K2UO2S2 in No. 12
functional: r2SCAN shifted to the HSE06 gap + spin-orbit coupling
theoretical excess of the optical onset over the energy gap: 0.09 eV
direct absorption onset at α = 10 μm⁻¹: 2.71 eV
direct optical absorption coefficient α at λ = 589 nm: 0.00 per μm
ideal solar cell efficiency for a 0.5 μm thick absorber with direct absorption only: 13.5 %

NdCuSe2 in No. 14
functional: r2SCAN
B_0: 68 GPa

Hf2CoCu in No. 123
functional: r2SCAN
nearest-neighbour Hf–Co distance: 2.75 Å
nearest-neighbour Hf–Cu distance: 2.79 Å

LaMgGa3 in No. 119
functional: r2SCAN
R(450 nm): 59 %
R(550 nm): 57 %
R(633 nm): 56 %
R(650 nm): 56 %